At the r2SCAN meta-GGA level, SrPd4Pt (space group Cmmm) shows a stiffness matrix element C11 of 173 GPa, a stiffness matrix element C12 of 93.2 GPa, a stiffness matrix element C13 of 91.1 GPa, a stiffness matrix element C22 of 202 GPa, a stiffness matrix element C23 of 101 GPa and a stiffness matrix element C33 of 244 GPa. According to r2SCAN meta-GGA, KNbSiO5 (space group C2/c) has a hole effective mass at 18° from the a* axis of 2.2 m_e, a valence-band hole effective mass at an angle of 18° to c of 5.3 m_e and an effective mass of holes in the b direction of 7.0 m_e. At the r2SCAN+rVV10 shifted to the HSE06 gap level, KScPuBr6 (space group P-31c) shows a calculated absorption onset relative to the band gap of 0.02 eV, a direct optical absorption onset E_onset at 10 μm⁻¹ of 1.04 eV, an optical absorption coefficient for vertical transitions at a wavelength of 589 nm of 0.00 per μm and an ideal solar cell efficiency for a 0.5 μm thick absorber with direct absorption only of 22.7 %. At the r2SCAN meta-GGA level, ZrPt6Cu5 (space group Cmmm) shows a mean Bader charge on zirconium atoms of 1.91 e, a mean Bader charge on platinum atoms of -0.59 e and a mean Bader charge on copper atoms of 0.33 e. At the r2SCAN meta-GGA level, Fe4Pd5Ag (space group P4/mmm) shows a reflectance at a wavelength of 450 nm of 56 %, a reflectance at a wavelength of 550 nm of 59 %, a reflectance at a wavelength of 633 nm of 61 % and a reflectance at a wavelength of 650 nm of 61 %. At the r2SCAN meta-GGA level, ScNbRh2 (space group P4/mmm) shows a Vzz at the Sc nucleus of -1.22 ×10²¹ V/m², a η of the EFG at Sc of 0.00, an abs(CQ) for Sc of 6.50 MHz, a highest pure quadrupole resonance frequency of scandium of 1.39 MHz, a Vzz at the Nb nucleus of -1.05 ×10²¹ V/m² and a η of the EFG at Nb of 0.00. According to HSE06 hybrid DFT, Ag2CuTaS4 (space group Pmn21) has a calculated energy gap of 2.2 eV. At the r2SCAN meta-GGA level, Cu11Al9 (space group C2/m) shows a maximum ρλ over the transport axes of 16.3 ×10⁻¹⁶ Ω m². According to r2SCAN+rVV10, the 121Sb Mössbauer spectrum of Na2PaSb2Se6 (space group C2/m) has a Sb isomer shift relative to InSb of -8.24 mm/s, a Sb quadrupole coupling constant of -1.59 mm/s, a Vzz at the Sb nucleus of 3.63 ×10²¹ V/m² and a η of the EFG at Sb of 0.67. In experiments on Mo2N (phase not stated), the formation enthalpy is -19.5 kcal/mol (298.15 K, combustion calorimetry). According to r2SCAN meta-GGA, Mo2N (space group Pmm2) has a formation energy per atom of -0.3 eV per atom. At the r2SCAN meta-GGA level, Sr2BeHfS5 (space group Cmc21) shows a formation energy per atom of -1.9 eV per atom. According to HSE06 hybrid DFT, Cu2BrCl3 (space group C2/m) has a maximum absolute local magnetic moment on Cu (atomic-sphere integration) of 0.66 μ_B, a maximum absolute local magnetic moment on Br (atomic-sphere integration) of 0.17 μ_B and a maximum absolute local magnetic moment on Cl (atomic-sphere integration) of 0.15 μ_B. At the r2SCAN+U level, Zn2V3O8 (space group P63mc) shows a stiffness matrix element C11 of 309 GPa, a stiffness matrix element C12 of 131 GPa, a stiffness matrix element C13 of 103 GPa, a stiffness matrix element C33 of 213 GPa and a stiffness matrix element C44 of 33.3 GPa. According to r2SCAN meta-GGA, Sr18La2MgRu9O40 (space group C2/m) has a formation energy per atom of -2.5 eV per atom. At the r2SCAN+U+rVV10 level, InCrCl4 (space group C2/c) shows a hole effective mass along a direction 8° from [101] of 1.2 m_e, an effective mass of holes in the b direction of 2.3 m_e and a hole effective mass along a direction 18° from [10−1] of 5.7 m_e. According to r2SCAN meta-GGA, Y2Pd4Pt2B (space group I4/mmm) has an Y 4d electron count per atom (filled states) of 1.9, an Y 4d-band center vs. EF (occupied states) of -3.84 eV, a Pd 4d electron count per atom (filled states) of 9.3, a Pd 4d-band center vs. EF (occupied states) of -3.76 eV, a Pt 5d electron count per atom (filled states) of 8.9 and a Pt 5d-band center vs. EF (occupied states) of -4.04 eV. According to r2SCAN meta-GGA, PbHg2TeO6 (space group R-3) has a r²SCAN energy gap without spin-orbit interaction of 1.54 eV. According to r2SCAN meta-GGA, UMoC2 (space group Pnma) has a ħω_p (intraband, unscreened) of 1.84 eV, a lowest of the three principal unscreened plasma energies of 1.30 eV, a lowest-energy plasmon of 18.17 eV, a total solar absorptance of an opaque surface of 47 %, a visible light transmittance of a 10 nm film of 24 % and a spectral extent of optical hyperbolicity of 0.00 eV. At the r2SCAN meta-GGA level, CuHgF3 (space group P-1) shows an electron effective mass at 12° from [01−1] of 4.2 m_e and an electron effective mass at 19° from [011] of 5.6 m_e. At the r2SCAN meta-GGA level, Ti4Co5Ga (space group P4/mmm) shows a nearest-neighbour Ti–Co distance of 2.52 Å and a nearest-neighbour Co–Ga distance of 2.54 Å. At the r2SCAN meta-GGA level, La2Ir4GaAs3 (space group P-4m2) shows an average imaginary part of the interband relative permittivity (800–2500 nm) of 24. At the r2SCAN+rVV10 level, Y6SbTe2Se3 (space group C2/m) shows a CIE 1976 lightness of 58, a CIELAB a* of 10, a b* value of 6 and a colour coordinate C* (CIELAB) of 12. According to r2SCAN meta-GGA, SmB2C2 (space group P4/mbm) (remark: metallic, and in good metals electrons carry most of the heat) has an electronic thermal conductivity from the Wiedemann–Franz law at 300 K of 46 W/(m K), a ratio of bulk to shear moduli (K/G) of 1.37, a compressional wave velocity of 7.70 km/s, a vt of 4.68 km/s, an average sound velocity of 5.17 km/s, a θD of 698 K and a lower limit of lattice thermal conductivity of 2.0 W/(m K). At the r2SCAN meta-GGA level, Hf6MoIn5 (space group Cmmm) shows a nearest-neighbour Hf–In distance of 2.93 Å and a nearest-neighbour Hf–Mo distance of 2.94 Å.